Compound; Space group; System; Functional; Remark; Result
rhombohedral Ta2Nb2SiC2; R3m, rhombohedral; +2.4% equibiaxial strain in (0001); PET-OMat-S (machine-learned potential); -; "E(ε) − E(0) 12.28 meV atom⁻¹; average in-plane normal stress (+ tensile, − compressive) 5.651 GPa"
tetragonal Y4Rh2Co2BC; I4/mmm, tetragonal; ε_[001] = -1%, uniaxial; SevenNet-l3i5 (machine-learned potential); -; "E(ε) − E(0) 1.964 meV atom⁻¹; σ (uniaxial, tension positive) -3.487 GPa"
monoclinic ordered Hg0.2Mg0.4Zn0.4Se0.2Te0.8; Cm, monoclinic; +2% equibiaxial strain in (010); DFT (PBEsol); -; "E(ε) − E(0) 5.551 meV atom⁻¹; average in-plane normal stress (+ tensile, − compressive) 1.506 GPa"
rhombohedral Cs4RbCuSb2; R-3m, rhombohedral; ε_[1-100] = -1%, uniaxial; r2SCAN meta-GGA; -; "E(ε) − E(0) 0.106 meV atom⁻¹; σ (uniaxial, tension positive) -0.075 GPa"
monoclinic ordered Ge0.875Si0.125; Cm, monoclinic; +2.25% strain along [100], no Poisson relaxation; DFT-LDA; -; "E(ε) − E(0) 5.172 meV atom⁻¹; σ (uniaxial, tension positive) 3.239 GPa"
antiperovskite Ca3SnO; -; ε_[111] = -1.5%, uniaxial; MACE-MPA-0 (machine-learned potential); -; "E(ε) − E(0) 2.040 meV atom⁻¹; σ (uniaxial, tension positive) -1.882 GPa"
monoclinic AuCl3; P2_1/c, monoclinic; +1% equibiaxial strain in (001); PET-MAD-S 1.6+D3(BJ) (machine-learned potential); -; "E(ε) − E(0) 0.262 meV atom⁻¹; average in-plane normal stress (+ tensile, − compressive) 0.158 GPa"
monoclinic C8H7SbTe2; P2_1, monoclinic; -1.5% equibiaxial strain in (001); rVV10; -; "E(ε) − E(0) 0.796 meV atom⁻¹; average in-plane normal stress (+ tensile, − compressive) -0.616 GPa"
rhombohedral MgLa2TaO6; R-3, rhombohedral; -1% equibiaxial strain in (11-20); PET-MAD-S 1.6 (machine-learned potential); -; "E(ε) − E(0) 2.011 meV atom⁻¹; average in-plane normal stress (+ tensile, − compressive) -2.619 GPa"
triclinic CuV2O6; P-1, triclinic; -1.6% equibiaxial strain in (001); PET-OMat-S (machine-learned potential); -; "E(ε) − E(0) 2.095 meV atom⁻¹; average in-plane normal stress (+ tensile, − compressive) -1.518 GPa"
Cu2ZnSiSe4; Pmn21; +2% biaxial strain in the (010) plane; DFT (PBEsol); -; "E(ε) − E(0) 6.394 meV atom⁻¹; average in-plane normal stress (+ tensile, − compressive) 2.455 GPa"
cubic MgCoIrSn; F-43m, cubic; +3% biaxial strain in (110), no Poisson relaxation; MACE-MPA-0 (machine-learned potential); -; "E(ε) − E(0) 24.81 meV atom⁻¹; average in-plane normal stress (+ tensile, − compressive) 7.796 GPa"
rhombohedral ordered Zr0.5Ti0.5SeHBr; R3m, rhombohedral; -1.5% equibiaxial strain in (0001); r2SCAN+D3(BJ); -; "E(ε) − E(0) 5.376 meV atom⁻¹; average in-plane normal stress (+ tensile, − compressive) -3.219 GPa"
CsCl-type CsBr; Pm-3m, cubic; -1.6% equibiaxial strain in (110); PET-OMAD-S (machine-learned potential); -; "E(ε) − E(0) 1.987 meV atom⁻¹; average in-plane normal stress (+ tensile, − compressive) -0.545 GPa"
SnBr2; Pnma; +3% uniaxial strain along [001]; rev-vdW-DF2; -; "E(ε) − E(0) 0.646 meV atom⁻¹; σ (uniaxial, tension positive) 0.213 GPa"
rhombohedral GeAs2Te4; R-3m, rhombohedral; +1% biaxial strain in (0001), no Poisson relaxation; rev-vdW-DF2; -; "E(ε) − E(0) 1.917 meV atom⁻¹; average in-plane normal stress (+ tensile, − compressive) 1.110 GPa"
Hg3S2Se; P63mc; +2% biaxial strain in the (0001) plane; DFT-LDA; -; "E(ε) − E(0) 5.285 meV atom⁻¹; average in-plane normal stress (+ tensile, − compressive) 1.636 GPa"
hexagonal MoN; P6_3/mmc, hexagonal; applied [0001]–[11-20] shear of +3%; MACE-MPA-0 (machine-learned potential); -; "E(ε) − E(0) 5.418 meV atom⁻¹; shear stress component 5.790 GPa"
rhombohedral ordered In0.8Al0.2P0.8Sb0.2; R3m, rhombohedral; ε_[0001] = +0.5%, uniaxial; r2SCAN meta-GGA; -; "E(ε) − E(0) 0.221 meV atom⁻¹; σ (uniaxial, tension positive) 0.566 GPa"
Ge3Se4; C2/m; +1.6% biaxial strain in the (010) plane, other dimensions held; MACE-MPA-0 (machine-learned potential); -; "E(ε) − E(0) 3.521 meV atom⁻¹; average in-plane normal stress (+ tensile, − compressive) 1.415 GPa"
B2PAs; P3m1; -1.2% biaxial strain in the (0001) plane; GFN1-xTB (tight binding); -; "E(ε) − E(0) 4.856 meV atom⁻¹; average in-plane normal stress (+ tensile, − compressive) -5.322 GPa"
cubic CaMgCo4; F-43m, cubic; ε_[001] = -0.75%, uniaxial; PET-OMat-S (machine-learned potential); -; "E(ε) − E(0) 0.158 meV atom⁻¹; σ (uniaxial, tension positive) -0.473 GPa"
orthorhombic Ag5Cu3; Amm2, orthorhombic; ε_[010] = +1.6%, uniaxial; r2SCAN meta-GGA; doubtful; E(ε) − E(0) 1.053 meV atom⁻¹
monoclinic Nb2SnReSe8; Cm, monoclinic; ε_[010] = +0.75%, uniaxial; rev-vdW-DF2; -; "E(ε) − E(0) 0.279 meV atom⁻¹; σ (uniaxial, tension positive) 0.719 GPa"
zeta′-Au5Sn; -; applied [0001]–[1-100] shear of +1.5%; PET-OMAD-S (machine-learned potential); -; "E(ε) − E(0) 0.097 meV atom⁻¹; shear stress component 0.165 GPa"
orthorhombic BaNiO2; Cmcm, orthorhombic; +2.4% biaxial strain in (100), no Poisson relaxation; rigid-ion Morse (force field); doubtful: it relaxed to a cell whose proportions differ from the given one's by over 8%; "E(ε) − E(0) 7.569 meV atom⁻¹; average in-plane normal stress (+ tensile, − compressive) 2.775 GPa"
cubic BaRhSi; P2_13, cubic; -3% equibiaxial strain in (110); CHGNet 0.3.0 (machine-learned potential); -; "E(ε) − E(0) 8.027 meV atom⁻¹; average in-plane normal stress (+ tensile, − compressive) -1.755 GPa"
cubic Ba2AlNbO6; Fm-3m, cubic; -1% equibiaxial strain in (111); DFT (PBEsol); -; "E(ε) − E(0) 3.324 meV atom⁻¹; average in-plane normal stress (+ tensile, − compressive) -4.031 GPa"
stannite Cu2ZnGeSe4; I-42m, tetragonal; ε_[110] = +3%, uniaxial; r2SCAN+rVV10; -; "E(ε) − E(0) 4.701 meV atom⁻¹; σ (uniaxial, tension positive) 2.325 GPa"
tetragonal NbAs; I4_1md, tetragonal; ε_[110] = -2.25%, uniaxial; HSEsol; -; "E(ε) − E(0) 10.59 meV atom⁻¹; σ (uniaxial, tension positive) -9.135 GPa"
BC8 Si; -; +3% strain along [110], no Poisson relaxation; spline MEAM (force field); -; "E(ε) − E(0) 11.26 meV atom⁻¹; σ (uniaxial, tension positive) 5.793 GPa"
trigonal K2BaMnV2O8; P-3m1, trigonal; -2% equibiaxial strain in (11-20); MACE-MPA-0 (machine-learned potential); -; "E(ε) − E(0) 4.598 meV atom⁻¹; average in-plane normal stress (+ tensile, − compressive) -2.468 GPa"